{"formula": "AlNbO4", "sg": "Pbcn", "case": "(010) surface, 5.6 Å film", "xc": "r2SCAN meta-GGA", "⟨dNN⟩ [Å]": 1.795, "slab thickness between the outermost nuclei [Å]": 4.399, "minimum distance between any two atoms [Å]": 1.755}
{"formula": "palladium diselenide", "sg": "Pa-3", "case": "(001) facet, 9.4 Å film", "xc": "DFT (PBE)", "⟨dNN⟩ [Å]": 2.474, "slab thickness between the outermost nuclei [Å]": 7.880, "minimum distance between any two atoms [Å]": 2.401}
{"formula": "Nb2CN", "sg": "Imm2", "case": "(100) facet, 9.0 Å film", "xc": "DFT (PBE)", "⟨dNN⟩ [Å]": 2.152, "slab thickness between the outermost nuclei [Å]": 7.308, "minimum distance between any two atoms [Å]": 2.020}
{"formula": "Zr2Se3S3", "sg": "Pm", "case": "sheet, 2 layers", "xc": "PBE+D3(BJ)", "⟨dNN⟩ [Å]": 2.420, "thickness excluding van der Waals radii [Å]": 15.31, "average interlayer spacing [Å]": 9.040}
{"formula": "delafossite CuInO2", "sg": "R-3m", "case": "(11-20) surface, 8.3 Å film", "xc": "DFT (PBEsol)", "⟨dNN⟩ [Å]": 1.891, "slab thickness between the outermost nuclei [Å]": 6.584, "minimum distance between any two atoms [Å]": 1.800}
{"formula": "niobium nitride", "sg": "I41md", "case": "(110) facet, 4.1 Å film", "xc": "DFT (PBEsol)", "⟨dNN⟩ [Å]": 2.075, "slab thickness between the outermost nuclei [Å]": 2.841, "minimum distance between any two atoms [Å]": 2.043}
{"formula": "ordered W0.5Mo0.5Se1.5Te0.5", "sg": "Pmc21", "case": "isolated sheet, 1 layer", "xc": "PBE+D3(BJ)", "⟨dNN⟩ [Å]": 2.563, "thickness excluding van der Waals radii [Å]": 3.571, "unit cell dimension a [Å]": 3.343, "lattice parameter b [Å]": 5.771}
{"formula": "Sc2In", "sg": "P63/mmc", "case": "(11-20) facet, 7.5 Å film", "xc": "DFT (PBEsol)", "⟨dNN⟩ [Å]": 2.962, "slab thickness between the outermost nuclei [Å]": 5.193, "minimum distance between any two atoms [Å]": 2.867}
{"formula": "PtCuSn2", "sg": "Pnnm", "case": "(010) facet, 14.1 Å film", "xc": "DFT (PBEsol)", "⟨dNN⟩ [Å]": 2.626, "slab thickness between the outermost nuclei [Å]": 12.66, "minimum distance between any two atoms [Å]": 2.577}
{"formula": "ordered Ta0.5Nb0.5C", "sg": "P-6m2", "case": "(11-20) facet, 9.1 Å film", "xc": "DFT (PBEsol)", "⟨dNN⟩ [Å]": 2.152, "slab thickness between the outermost nuclei [Å]": 7.460, "minimum distance between any two atoms [Å]": 2.021}
{"formula": "scandium phosphide", "sg": "P63/mmc", "case": "(11-20) facet, 3.7 Å film", "xc": "DFT (PBEsol)", "⟨dNN⟩ [Å]": 2.506, "slab thickness between the outermost nuclei [Å]": 2.197, "minimum distance between any two atoms [Å]": 2.505}
{"formula": "AgBiOCl2", "sg": "Cmcm", "case": "sheet, 2 layers", "xc": "r2SCAN+D3(BJ)", "⟨dNN⟩ [Å]": 2.426, "thickness excluding van der Waals radii [Å]": 11.20, "average interlayer spacing [Å]": 6.537}
{"formula": "TiPS3", "sg": "R-3", "case": "sheet, 1 layer", "xc": "PBE+D3(BJ)", "⟨dNN⟩ [Å]": 2.150, "thickness excluding van der Waals radii [Å]": 3.174, "unit cell dimension a [Å]": 5.865}
{"formula": "In", "sg": "Im-3m", "case": "(111) surface, 5.5 Å film", "xc": "DFT (PBE)", "⟨dNN⟩ [Å]": 3.192, "slab thickness between the outermost nuclei [Å]": 3.206, "minimum distance between any two atoms [Å]": 3.114}
{"formula": "ordered AlP0.5As0.5", "sg": "R3m", "case": "(11-20) facet, 3.9 Å film", "xc": "DFT (PBEsol)", "⟨dNN⟩ [Å]": 2.332, "slab thickness between the outermost nuclei [Å]": 2.562, "minimum distance between any two atoms [Å]": 2.298}
{"formula": "HfWN2", "sg": "P-6m2", "case": "(11-20) facet, 5.8 Å film", "xc": "DFT (PBEsol)", "⟨dNN⟩ [Å]": 2.082, "slab thickness between the outermost nuclei [Å]": 4.506, "minimum distance between any two atoms [Å]": 1.998}